harmonic transition-state theory on RPBE//rev-vdW-DF2 gives the reaction N2H4* + F* → NH2NH* + HF* on Mo(321) precovered with 10.8 F per nm² (1.11 nm² cell) (remark: the layer rearranges into a higher form than its reference, and a lower one may exist) a log10(kf/s⁻¹) at 200 °C, per site at unit coverages of 3.3, a log10(kf/s⁻¹) at 300 °C, per site at unit coverages of 4.9 and a log10(kf/s⁻¹) at 400 °C, per site at unit coverages of 6.0. harmonic transition-state theory on RPBE//rev-vdW-DF2 predicts that the reaction CH2C(O)O* + O* → CHC(O)O* + OH* on Rh(100) has a log10(kf/s⁻¹) at 200 °C, per site at unit coverages of 0.0, a log10(kf/s⁻¹) at 300 °C, per site at unit coverages of 2.2, a log10(kf/s⁻¹) at 400 °C, per site at unit coverages of 3.7 and a common logarithm of the rate constant of the back reaction in s⁻¹ per site, at 300 °C and unit coverages of 0.9. harmonic transition-state theory on optB88-vdW//rev-vdW-DF2 predicts that the reaction Ru(acac)3* → Ru(acac)2* + acac* on Ru(0001) precovered with 13.2 Al per nm² (1.59 nm² cell, acac: acetylacetonate) (remark: the same calculation in rev-vdW-DF2 missed its lab check on clean surfaces' barriers; the surface itself rearranges; the search may have missed a lower arrangement of the layer; DFT didn't follow the whole path; may be too fast, as any rise to the separated fragments isn't counted) has a lg(k_fwd/s⁻¹) at 200 °C of 9.6, a lg(k_fwd/s⁻¹) at 300 °C of 10.3, a lg(k_fwd/s⁻¹) at 400 °C of 10.8 and a common logarithm of the reaction probability per molecule striking the surface from the gas at 300 °C of 0.0. harmonic transition-state theory on r2SCAN+rVV10//rev-vdW-DF2 predicts that the reaction ScBr3* → ScBr2* + Br* on Al/Sc-terminated Al3Sc(111) precovered with 5.2 C2H5 per nm² (1.16 nm² cell) (remark: the same calculation in rev-vdW-DF2 missed its lab check on clean surfaces' barriers; the layer rearranges into a higher form than its reference, and a lower one may exist; getting through the layer probably has a higher barrier; may be too fast, as any rise to the separated fragments isn't counted) has a lg(k_fwd/s⁻¹) at 200 °C of 3.2, a lg(k_fwd/s⁻¹) at 300 °C of 4.7, a lg(k_fwd/s⁻¹) at 400 °C of 5.8 and a common logarithm of the reaction probability per surface collision from the gas phase at 300 °C, layer blocking not included of -0.5. harmonic transition-state theory on RPBE//rev-vdW-DF2 gives the SiH2I2* → SiHI2* + H* step on Ni/Si-terminated NiSi(111) carrying 1.3 preadsorbed N,N'-diisopropylacetamidinate (iPr-amd) ligands per nm² (1.54 nm² cell, iPr-amd: N,N'-diisopropylacetamidinate) (remark: an adsorbed state may be short-lived; the reactant is unbound in this method, so this means little) a lg(k_fwd/s⁻¹) at 200 °C of 1.8, a lg(k_fwd/s⁻¹) at 300 °C of 3.6 and a lg(k_fwd/s⁻¹) at 400 °C of 4.9. harmonic transition-state theory on optB88-vdW//rev-vdW-DF2 predicts that the reaction Al(C2H5)3F* + ZrF3* → Al(C2H5)2F* + Zr(C2H5)F3* on Al-terminated D023-ZrAl3(110) (remark: the same calculation in rev-vdW-DF2 missed its lab check on barriers; the path's real top is probably higher; only an estimate, as no saddle converged) has a log10(kf/s⁻¹) at 200 °C, per site at unit coverages of 10.8, a log10(kf/s⁻¹) at 300 °C, per site at unit coverages of 11.1, a log10(kf/s⁻¹) at 400 °C, per site at unit coverages of 11.3 and a common logarithm of the rate constant of the back reaction in s⁻¹ per site, at 300 °C and unit coverages of 5.5. harmonic transition-state theory on RPBE//rev-vdW-DF2 predicts that the reaction MoBr4* → MoBr3* + Br* on Si-terminated Mo3Si(110) precovered with 5.9 I per nm² (1.35 nm² cell) (remark: an adsorbed state may be short-lived; may be too fast, as any rise to the separated fragments isn't counted; the reactant is unbound in this method, so this means little) has a lg(k_fwd/s⁻¹) at 200 °C of -2.9, a lg(k_fwd/s⁻¹) at 300 °C of -0.5 and a lg(k_fwd/s⁻¹) at 400 °C of 1.3. harmonic transition-state theory on optB88-vdW//rev-vdW-DF2 gives the reaction RhCl(CO)2* → RhCl(CO)* + CO* on Al/Rh-terminated RhAl(110) precovered with 4.0 C2H5 per nm² (1.01 nm² cell) (remark: the same calculation in rev-vdW-DF2 missed its lab check on clean surfaces' barriers; may be too fast, as any rise to the separated fragments isn't counted) a lg(k_fwd/s⁻¹) at 200 °C of 10.4, a lg(k_fwd/s⁻¹) at 300 °C of 10.8, a lg(k_fwd/s⁻¹) at 400 °C of 11.0 and a common logarithm of the reaction probability per surface collision from the gas phase at 300 °C, layer blocking not included of 0.0. harmonic transition-state theory on optB88-vdW//rev-vdW-DF2 gives CH3OH(a) → CH3(a) + OH(a) on Ir(211) precovered with 9.1 × 10¹⁴ CO/cm² (in-plane cell area 1.09 nm²) (remark: the same calculation in rev-vdW-DF2 missed its lab check on clean surfaces' barriers; only an estimate, as no saddle converged) a lg(k_fwd/s⁻¹) at 200 °C of -6.5, a lg(k_fwd/s⁻¹) at 300 °C of -3.3, a lg(k_fwd/s⁻¹) at 400 °C of -1.0, a common logarithm of the rate constant of the back reaction in s⁻¹ per site, at 300 °C and unit coverages of 0.7 and a common logarithm of the reaction probability per surface collision from the gas phase at 300 °C, layer blocking not included of -14.4. harmonic transition-state theory on RPBE//rev-vdW-DF2 gives HCO* scission to CO* + H* on Si-terminated ZrSi2 (021) (axis convention c < a < b) a lg(k_fwd/s⁻¹) at 200 °C of 2.9, a lg(k_fwd/s⁻¹) at 300 °C of 4.7, a lg(k_fwd/s⁻¹) at 400 °C of 5.9 and a common logarithm of the rate constant of the back reaction in s⁻¹ per site, at 300 °C and unit coverages of 1.3. harmonic transition-state theory on optB88-vdW//rev-vdW-DF2 gives the surface reaction WOF4_ad → WOF3_ad + F_ad on Si-terminated WSi2(112) (tetragonal phase) in the presence of 6.4 coadsorbed Cl per nm² (in-plane cell area 1.24 nm²) (remark: the same calculation in rev-vdW-DF2 missed its lab check on clean surfaces' barriers; the surface itself rearranges; the layer has a lower arrangement that the search missed; may include a further rebuilding of the surface; may be too fast, as any rise to the separated fragments isn't counted) a lg(k_fwd/s⁻¹) at 200 °C of 4.5, a lg(k_fwd/s⁻¹) at 300 °C of 5.8 and a lg(k_fwd/s⁻¹) at 400 °C of 6.8. harmonic transition-state theory on rev-vdW-DF2 predicts that the formation of cyclo[C(CH3)(Si)CHCHCHCH]* and H* from cyclo[C(CH3)(SiH)CHCHCHCH]* on the Sc/Si-terminated ScSi(010) slab (bulk axes c < a < b) (remark: this method missed its lab check on barriers) has a lg(k_fwd/s⁻¹) at 200 °C of 8.9, a lg(k_fwd/s⁻¹) at 300 °C of 9.7, a lg(k_fwd/s⁻¹) at 400 °C of 10.3 and a common logarithm of the rate constant of the back reaction in s⁻¹ per site, at 300 °C and unit coverages of 8.1. harmonic transition-state theory on RPBE//rev-vdW-DF2 predicts that the adsorbed-state dissociation Al(CH3CH(CH2)CH3)Cl2* → AlCl2* + CH3CH(CH2)CH3* on RuAl(110) terminated by both Al and Ru has a lg(k_fwd/s⁻¹) at 200 °C of 8.2, a lg(k_fwd/s⁻¹) at 300 °C of 9.1, a lg(k_fwd/s⁻¹) at 400 °C of 9.7, a common logarithm of the rate constant of the back reaction in s⁻¹ per site, at 300 °C and unit coverages of 9.0 and a common logarithm of the reaction probability per molecule striking the surface from the gas at 300 °C of -1.2. harmonic transition-state theory on rev-vdW-DF2 gives the reaction Rh(CH2CHCH2)(CO)2* → Rh(CH2CHCH2)(CO)* + CO* on Si-terminated MnP-type RhSi(011) (axes b < a < c) precovered with 3.8 CH2CHCH2 per nm² (in-plane cell area 1.58 nm²) (remark: this method missed its lab check on clean surfaces' barriers; the layer has a lower arrangement that the search missed; the layer rearranges into a higher form than its reference, and a lower one may exist; may be too fast, as any rise to the separated fragments isn't counted) a lg(k_fwd/s⁻¹) at 200 °C of 10.9, a lg(k_fwd/s⁻¹) at 300 °C of 11.5 and a lg(k_fwd/s⁻¹) at 400 °C of 11.9. harmonic transition-state theory on rev-vdW-DF2 predicts that the Langmuir–Hinshelwood step acac(a) + HCOOH(a) → Hacac(a) + HCOO(a) over Pt(111) (Hacac: acetylacetone (enol), acac: acetylacetonate) (remark: this method missed its lab check on barriers) has a log10(kf/s⁻¹) at 200 °C, per site at unit coverages of 12.5, a log10(kf/s⁻¹) at 300 °C, per site at unit coverages of 12.5, a log10(kf/s⁻¹) at 400 °C, per site at unit coverages of 12.4 and a common logarithm of the rate constant of the back reaction in s⁻¹ per site, at 300 °C and unit coverages of 10.3. harmonic transition-state theory on rev-vdW-DF2 predicts that the reaction SiH3SiH2SiH2* → SiH3SiH2* + SiH2* on Si/Ti-terminated Ti5Si3(0001) (remark: this method missed its lab check on barriers; the program warned about an electronic state; an adsorbate has partly split; only an estimate, as no saddle converged) has a lg(k_fwd/s⁻¹) at 200 °C of 4.7, a lg(k_fwd/s⁻¹) at 300 °C of 6.2 and a lg(k_fwd/s⁻¹) at 400 °C of 7.2. harmonic transition-state theory on rev-vdW-DF2 gives the reaction Mo(Cp)* + H* → Mo* + CpH* on Mo/N-terminated β-Mo2N(001) (remark: this method missed its lab check on barriers; a lower minimum lies just before the saddle; only an estimate, as no saddle converged) a log10(kf/s⁻¹) at 200 °C, per site at unit coverages of -5.1, a log10(kf/s⁻¹) at 300 °C, per site at unit coverages of -2.0 and a log10(kf/s⁻¹) at 400 °C, per site at unit coverages of 0.2. harmonic transition-state theory on r2SCAN+rVV10//rev-vdW-DF2 gives the reaction cyclo[C(CH2CH3)(SiI3)CHCHCHCH]* → (EtCp)* + SiI3* on Co/Si-terminated CoSi2(110) (remark: the same calculation in rev-vdW-DF2 missed its lab check on barriers) a lg(k_fwd/s⁻¹) at 200 °C of 8.3, a lg(k_fwd/s⁻¹) at 300 °C of 8.9, a lg(k_fwd/s⁻¹) at 400 °C of 9.3, a common logarithm of the rate constant of the back reaction in s⁻¹ per site, at 300 °C and unit coverages of -8.5 and a common logarithm of the reaction probability per molecule striking the surface from the gas at 300 °C of 0.0. harmonic transition-state theory on optB88-vdW//rev-vdW-DF2 predicts that splitting of Pt(PF3)* into Pt* and PF3* on Si-terminated PtSi(011), indexed with b < a < c, precovered by 10.1 Si per square nanometre (in-plane cell area 1.58 nm²) (remark: the same calculation in rev-vdW-DF2 missed its lab check on clean surfaces' barriers; the saddle has no imaginary mode on a rigid slab) has a lg(k_fwd/s⁻¹) at 200 °C of 0.0, a lg(k_fwd/s⁻¹) at 300 °C of 2.4 and a lg(k_fwd/s⁻¹) at 400 °C of 4.1. harmonic transition-state theory on rev-vdW-DF2 predicts that Si2H6(ads) → SiH3SiH2(ads) + H(ads) over Cp-precovered (1.9 per nm²) Co/Si-terminated CoSi(100) (in-plane cell area 1.56 nm²) (remark: this method missed its lab check on clean surfaces' barriers; it may split as it lands) has a lg(k_fwd/s⁻¹) at 200 °C of 11.5, a lg(k_fwd/s⁻¹) at 300 °C of 11.8 and a lg(k_fwd/s⁻¹) at 400 °C of 12.0. harmonic transition-state theory on rev-vdW-DF2 predicts that the reaction BH2N(C(CH3)(NCH3))(CH3)* → BHN(C(CH3)(NCH3))(CH3)* + H* on Co(0001) (remark: this method missed its lab check on barriers; a lower, chelated state may have been missed) has a lg(k_fwd/s⁻¹) at 200 °C of 11.2, a lg(k_fwd/s⁻¹) at 300 °C of 11.5 and a lg(k_fwd/s⁻¹) at 400 °C of 11.8. harmonic transition-state theory on RPBE//rev-vdW-DF2 gives the reaction SiH2I2* → SiH2I* + I* on Si-terminated TaSi2(10-12) precovered with 6.5 I per nm² (in-plane cell area 1.53 nm²) (remark: the surface itself rearranges; an adsorbed state may be short-lived; it may split as it lands; the barrier may be far too high, as the path may not begin at the reactant's lowest pose; the layer rearranges into a higher form than its reference, and a lower one may exist; the search may have missed a lower arrangement of the layer; the reactant is unbound in this method, so this means little) a lg(k_fwd/s⁻¹) at 200 °C of -24.9, a lg(k_fwd/s⁻¹) at 300 °C of -18.5 and a lg(k_fwd/s⁻¹) at 400 °C of -13.9. harmonic transition-state theory on rev-vdW-DF2 predicts that the Al(CH3)3* + CuCl* → Al(CH3)3Cl* + Cu* reaction on η2-phase CuAl(001) (Al/Cu-terminated, b < c < a) (remark: this method missed its lab check on barriers; only an estimate, as no saddle converged; further bonds break past the saddle) has a log10(kf/s⁻¹) at 200 °C, per site at unit coverages of 5.6, a log10(kf/s⁻¹) at 300 °C, per site at unit coverages of 7.0, a log10(kf/s⁻¹) at 400 °C, per site at unit coverages of 7.9 and a common logarithm of the rate constant of the back reaction in s⁻¹ per site, at 300 °C and unit coverages of 10.6. harmonic transition-state theory on optB88-vdW//rev-vdW-DF2 predicts that the reaction PH* → H* + P* on Mo/Si-terminated tetragonal MoSi2(110) (remark: the same calculation in rev-vdW-DF2 missed its lab check on barriers; the saddle is mainly another motion than the bond's breaking) has a lg(k_fwd/s⁻¹) at 200 °C of 11.1, a lg(k_fwd/s⁻¹) at 300 °C of 11.4, a lg(k_fwd/s⁻¹) at 400 °C of 11.7 and a common logarithm of the rate constant of the back reaction in s⁻¹ per site, at 300 °C and unit coverages of 4.3.